Formula	Space group	Case	Method	Result
Cu7Al6	R-3m	(10-11)-oriented surface, 4.1 Å thin film	HSE06	electron work function 4.35 eV
Ba2YbReO6	Fm-3m	neutral O vacancy, 40-atom cell, chemical potentials of the pure elements	SevenNet-0 (machine-learned potential)	formation energy E_f 4.85 eV